Simulation summary

[harmonic transition-state theory on optB88-vdW//rev-vdW-DF2] HCHO* → HCO* + H* on Ru(0001) precovered with 5.9 Cl/nm², 1.02 nm² of surface per periodic cell (remark: the same calculation in rev-vdW-DF2 missed its lab check on clean surfaces' barriers; any barrier to entering the layer is left out): log10 γ (reaction probability per gas-phase collision with the surface, no blocking by the layer, 300 °C) = 0.0
[harmonic transition-state theory on optB88-vdW//rev-vdW-DF2] cleavage of adsorbed CH3OH to adsorbed CH3O plus adsorbed H on Mo(110) precovered to 1.1 PhMe per nm², 1.75 nm² of surface per periodic cell (remark: the same calculation in rev-vdW-DF2 missed its lab check on clean surfaces' barriers; any barrier to entering the layer is left out): log10 γ (reaction probability per gas-phase collision with the surface, no blocking by the layer, 300 °C) = 0.0